Q: What does DFT-r2SCAN give for He trapped at a vacancy of Ti in Ti2N (P42/mnm) (He next to 3 N) (remark: not checked against measurements)?
A: The Eb of interstitial He to the vacancy (no ZPE, Eb > 0 for attraction) is 1.91 eV and the binding energy Eb between the vacancy and the He interstitial (zero-point vibrations included, positive if binding is favourable) is 1.90 eV.

Task: estimate the PBEsol on rescaled r2SCAN geometries result for He bound to the Ni vacancy in trinickel aluminide (Ni3Al) (Pm-3m) (He coordinated by 4 Al and 8 Ni) (remark: not checked against measurements; run without spin, though r2SCAN would give the crystal moments).
Answer: Eb of interstitial He to the vacancy (no ZPE, Eb > 0 for attraction) 2.17 eV and zero-point-corrected vacancy binding energy E_bind of interstitial He (ZPE from r2SCAN, positive when binding is favorable) 2.14 eV

Task: estimate the PBEsol on rescaled r2SCAN geometries result for vacancy-trapped helium in platinum (Pt) (Fm-3m) (He in 12-fold Pt coordination) (remark: not checked against measurements; run without spin, though r2SCAN would give the crystal moments).
Answer: Eb of interstitial He to the vacancy (no ZPE, Eb > 0 for attraction) 3.89 eV and zero-point-corrected vacancy binding energy E_bind of interstitial He (ZPE from r2SCAN, positive when binding is favorable) 3.91 eV

Q: What does PBEsol on rescaled r2SCAN geometries give for He bound to the Mo vacancy in trimolybdenum silicide (Mo3Si) (Pm-3n) (He coordinated by 2 Mo and 4 Si) (remark: not checked against measurements)?
A: The Eb of interstitial He to the vacancy (no ZPE, Eb > 0 for attraction) is 4.08 eV and the zero-point-corrected vacancy binding energy E_bind of interstitial He (ZPE from r2SCAN, positive when binding is favorable) is 4.08 eV.

Task: estimate the RPBE on rescaled r2SCAN geometries result for He trapped at a vacancy of Si in IrSi (Pnma) (He next to 6 Ir and 2 Si) (remark: not checked against measurements).
Answer: Eb of interstitial He to the vacancy (no ZPE, Eb > 0 for attraction) 1.79 eV and zero-point-corrected vacancy binding energy E_bind of interstitial He (ZPE from r2SCAN, positive when binding is favorable) 1.86 eV